Simulation summary

crystal & space group & system & method & remark & defect formation energy [eV] \\
\hline
SnOS & P2$_{1}$3 & neutral V$_{\mathrm{S}}$ defect, 24-atom cell, from the pure elements & revPBE+D3(BJ) & doubtful: it includes the strain energy of another functional's geometry & 1.80 \\
Pb2Mg3As2O2 & I4/mmm & neutral Mg vacancy (4-fold site), 36-atom cell, from the pure elements & r2SCAN+rVV10 & doubtful: it includes the strain energy of another functional's geometry & 5.70 \\